First-principles data

tetragonal Sr₂MgIr₄Sb₃ (space group P4̄m2) was studied in DFT (PBEsol), where its density of states within about 0.4 eV of the Fermi level equals 0.509 states/eV per atom.

Within r2SCAN meta-GGA, tetragonal Fe₄Ni₅(100) surface (space group I4/mmm) (slab thickness = 15.0 Å) is found to have a net moment of 1.71 μB per atom.

hexagonal Mg₃RuPd₂Sn₃ (space group P6̄2m) was studied in HSE06 hybrid DFT, where its computed band gap equals 0.00 eV.

A neutral Rh vacancy in ScRhAu2 (space group P4/mmm) (32-atom cell, from the pure elements) was studied in HSE06 hybrid DFT (remark: doubtful: it includes the strain energy of another functional's geometry), where its defect formation energy equals 2.22 eV.

orthorhombic Sc₆NiZn₅ (space group Cmmm) was studied in DFT (PBEsol), where its density of states within about 0.4 eV of the Fermi level equals 0.810 states/eV per atom.

Within r2SCAN meta-GGA, aluminum-site silicon (Si_{Al}) in rhombohedral Sr₂PdZnAl₆ (space group R3̄) (1-in-24 replacement) is found to have a lattice constant a of 6.591 Å, a lattice constant c of 17.38 Å, a mean distance from the doped site to its 7 nearest neighbours of 2.692 Å and a change in volume per atom of -0.374 %.

Within HSE12s, a slab model of the (100) surface of RuCoNiAl (t ≈ 7 Å, outermost Al atoms replaced with Pt) is found to have a computed band gap of 0.00 eV.

cubic USn₃(111) surface (space group Pm3̄m) (slab thickness = 5.2 Å) was studied in DFT (PBEsol) (remark: not the ground state), where its work function equals 4.09 eV.